HSEsol run on Ge2Si3 (C2/c), (110) surface, 14.0 Å film, hydrogen-capped finished: electron affinity = 3.47 eV
N12-SX run on LaZnPO (P4/nmm), (100) surface, 8.0 Å thick layer finished: electron affinity = 1.97 eV
r2SCAN meta-GGA run on ordered In₀.₅Ga₀.₅Bi (I4̄2d), (110) surface, 4.6 Å thick layer finished: electron affinity = 3.69 eV
r2SCAN+D3(BJ)-ATM run on BiSO (I4/mmm), (100) surface, 7.8 Å thick layer finished: electron affinity = 3.56 eV
HSE06 hybrid DFT run on MgHg₂Zn₂Te₅ (I4̄m2), (100) surface, 4.5 Å thick layer finished: electron affinity = 3.32 eV
N12-SX run on PtNiS₄ (P2/m), two-dimensional crystal, layer count 2 (remark: doubtful: this k-mesh is coarse for a metal) finished: electron affinity = 5.23 eV
HISS run on ordered In₀.₈₇₅Ga₀.₁₂₅Se, two-dimensional crystal (remark: doubtful) finished: electron affinity = 4.07 eV
HISS run on InAl₄P₂As₃ (Cm), (010) surface, 6.0 Å thick layer finished: electron affinity = 4.81 eV